Computed values

When the (11-20) facet of Sn4GeSeTe4 (R3m) (slab thickness = 6.5 Å) is calculated with WC, the CBM depth below vacuum is 4.09 eV.

We ran PBEsol on the (11-20) surface of GaAlInP3 (P3m1) (4.0 Å film) and found that its CBM depth below vacuum is 3.77 eV.

We ran PBE on a sheet of W6PS5Se6 (middle pair) (remark: doubtful) and found that its CBM depth below vacuum is 4.98 eV.

We ran vdW-DF-cx on a two-dimensional structure of YBi2SbS6 (Cm) (thickness of 2 layers) (remark: doubtful) and found that its CBM depth below vacuum is 4.96 eV.

When the (11-20) facet of ordered Ge0.25Si0.75 (R3m) (3.9 Å thick hydrogen-passivated film) is calculated with BLYP, the CBM depth below vacuum is 2.56 eV.

We ran PBE on a two-dimensional structure of Zr8S12TeSe3 and found that its CBM depth below vacuum is 5.22 eV.

When the (1 0 0) facet of GaAl2As3 (I-4m2) (slab thickness = 8.0 Å) is calculated with PBE, the CBM depth below vacuum is 4.16 eV.

When the (11-20) facet of ordered Ga0.6Al0.4P (R3m) (slab thickness = 5.8 Å) is calculated with PBEsol, the CBM depth below vacuum is 5.16 eV.

When a two-dimensional structure of BiSbSe2Te (R3m) (layer number N = 1) is calculated with HSE06 (remark: doubtful), the CBM depth below vacuum is 4.81 eV.

We ran PBEsol on the (1 1 0) facet of theta-Al2O3 (C2/m) (slab thickness = 8.6 Å) and found that its CBM depth below vacuum is 3.44 eV. Experimentally, Al2O3 (phase not stated) has an electron affinity of 1.35 eV.

We ran LDA on a two-dimensional structure of 3R-MoS2 (thickness of 3 layers) (remark: doubtful) and found that its CBM depth below vacuum is 4.51 eV. When MoS2 (P63/mmc) is measured, the electron affinity is 4 eV.

We ran PBE on the (1 1 0) facet of Ba3ZnP2S (P4/mmm) (slab thickness = 16.5 Å) and found that its CBM depth below vacuum is 2.92 eV.

We ran r2SCAN+D3(BJ) on a two-dimensional structure of BiBr3 (C2/m) (thickness of 2 layers) and found that its CBM depth below vacuum is 4.13 eV.

When the (11-20) facet of CuPt-ordered In0.5Ga0.5Sb (R3m) (slab thickness = 4.4 Å) is calculated with LDA, the CBM depth below vacuum is 4.01 eV.

When a two-dimensional structure of PdPtBr4 is calculated with PBEsol (remark: doubtful), the CBM depth below vacuum is 4.67 eV.

When the (10-11) facet of lonsdaleite (C) (4.8 Å thick hydrogen-passivated film) is calculated with PBE, the CBM depth below vacuum is 0.89 eV.

We ran SCAN on a two-dimensional structure of InSb3Se4TeS (remark: doubtful) and found that its CBM depth below vacuum is 4.69 eV.

When the (1 1 0) facet of SnSSe (Imma) (slab thickness = 8.0 Å) is calculated with HSE06@PBE, the CBM depth below vacuum is 4.88 eV.

We ran PBEsol on the (11-20) facet of BiSb (R3m) (slab thickness = 6.7 Å) and found that its CBM depth below vacuum is 4.34 eV.

When a film, in (10-10) orientation, of GaN (slab thickness of about 11 Å) is calculated with PBE, the CBM depth below vacuum is 4.21 eV.

When the (1 0 0) facet of orthorhombic ZnSiN2 (Pna21) (slab thickness = 7.9 Å) is calculated with HSE06, the CBM depth below vacuum is 3.11 eV.

When the (0 0 1) facet of Nb3N5 (Cmcm) (slab thickness = 10.3 Å) is calculated with PBE, the CBM depth below vacuum is 3.86 eV.

When the (0 1 0) facet of LiPbOI (C2/m) (slab thickness = 4.1 Å) is calculated with PBE, the CBM depth below vacuum is 2.19 eV.

When the (110) surface of MgZnO2 (P4/mmm) (4.3 Å film) is calculated with HSE06, the CBM depth below vacuum is 2.93 eV.

We ran r2SCAN on the (100) surface of Ag2S (Cmcm) (7.0 Å film) and found that its CBM depth below vacuum is 4.05 eV. Measurements on Ag2S (P21/c) find an electron affinity of 3.66 eV.

When the (11-20) facet of CuInSSe (R3m) (slab thickness = 4.0 Å) is calculated with PBE, the CBM depth below vacuum is 4.05 eV.

When a two-dimensional structure of Li3AuH4O4 (Cm) (thickness of 2 layers) is calculated with LDA (remark: doubtful), the CBM depth below vacuum is 4.03 eV.

We ran MS2 on the (10-10) facet of AlN (slab thickness = 8.1 Å) and found that its CBM depth below vacuum is 2.96 eV. Experimentally, AlN (wurtzite, P63mc) has an electron affinity of 1.9 eV (298 K).

When a two-dimensional structure of ordered GaSe0.5S0.5 (P3m1) (layer number N = 1) is calculated with HSE06 (remark: doubtful), the CBM depth below vacuum is 3.57 eV.

We ran PBE on a two-dimensional structure of ScInSb2Te6 (remark: doubtful) and found that its CBM depth below vacuum is 4.66 eV.

We ran PBEsol on a sheet of InGaSe2 (under +2% of biaxial strain in its plane) (remark: doubtful) and found that its CBM depth below vacuum is 4.64 eV.

We ran PBE on the (11-20) surface of 2H-AuAlO2 (P63/mmc) (5.9 Å film) and found that its CBM depth below vacuum is 4.11 eV.